{"formula": "K2Cu4NiCoS5", "sg": "I-4m2", "xc": "r2SCAN meta-GGA", "max. atomic moment [μ_B]": 2.07, "μ_0M [T]": 0.00, "modulus of the electron spin polarization P(E_F) [%]": 0.00, "energy gain of the FM state over the most stable alternative spin configuration [meV per magnetic atom]": -11}
{"formula": "tetragonal CoGeS₃", "sg": "I4₁/amd", "xc": "r2SCAN meta-GGA", "max. atomic moment [μ_B]": 1.92, "μ_0M [T]": 0.00, "modulus of the electron spin polarization P(E_F) [%]": 0.00, "energy gain of the FM state over the most stable alternative spin configuration [meV per magnetic atom]": -186}